Simulation summary

With DFT-PBEsol, we obtain for ordered SnS0.5Se0.5 (R-3m) a volume of 25.0 Å³/atom.
With MACE-MPA-0 (machine-learned potential), we obtain for AlB2N3 (P3m1) a volume of 7.5 Å³/atom.
With DFT-PBE, we obtain for HfTaZr2Nb2N6 (P3m1) (1 + 1 superlattice) a volume of 11.4 Å³/atom.
With GFN1-xTB (tight binding), we obtain for ordered Al0.5Ga0.5As (P3m1) (superlattice with 2/2 periodicity) a volume of 22.8 Å³/atom.
Calculations on Ga4In2AsPSb4 (P3m1) (superlattice with 1/1 periodicity) with PBE+D3 yield a volume of 29.1 Å³/atom.
Calculations on MgLi (P-6m2) (superlattice with 3/3 periodicity) with DFT-PBEsol (remark: doubtful) yield a volume of 21.4 Å³/atom.
Calculations on CrMnN2F2 (Cmm2) (superlattice with 2/2 periodicity) with DFT-PBEsol yield a volume of 10.5 Å³/atom.
With rev-vdW-DF2, we obtain for SnGe3S2Te2 (Pm) a volume of 25.9 Å³/atom.
Calculations on FeCoPdNi (Pmmm) with EAM (force field) yield a volume of 12.3 Å³/atom.
Calculations on PtNiRu2GeSi3 (Pm) (superlattice with 2/2 periodicity) with DFT-PBE yield a volume of 14.1 Å³/atom.
Calculations on TaNbN2 (P-6m2) with MACE-MPA-0 (machine-learned potential) yield a volume of 10.9 Å³/atom.
Calculations on zinc blende AlP with DFT-PBE yield a volume of 20.9 Å³/atom.